Computed values

- ordered Pt$_3$Al$_{0.5}$Ga$_{0.5}$ (No. 225), 1 + 1 superlattice: PET-MAD-S 1.6 (machine-learned potential) formation energy -0.59 eV per atom
- Pd$_2$AgZn (No. 123): LDA (remark: doubtful: it includes the strain energy of another functional's geometry) formation energy -0.33 eV per atom
- cubic BaNbO$_3$: HSE (remark: doubtful: it includes the strain energy of another functional's geometry) formation energy -2.96 eV per atom
- Ti$_2$Ni$_2$SiGe (No. 26), 4 + 4 superlattice: r²SCAN formation energy -0.79 eV per atom
- AgSbSe (No. 62): MS-PBEl (remark: doubtful: it includes the strain energy of another functional's geometry) formation energy -0.06 eV per atom
- ZrTiSiGe (No. 47), 1 + 1 superlattice: GGA-PBEsol formation energy -0.58 eV per atom
- SrCaAu$_2$Bi$_2$ (No. 156), 1 + 1 superlattice: GGA-PBEsol formation energy -0.73 eV per atom
- Cr3Si-type Nb$_3$Sb: r²SCAN formation energy -0.36 eV per atom